Simulation summary

| Crystal | Symmetry | Functional | Remark | Hole mass (harmonic mean over directions) [m_e] |
|---|---|---|---|---|
| InY2AlN4 | I-4, #82 | r²SCAN | doubtful | 2.151 |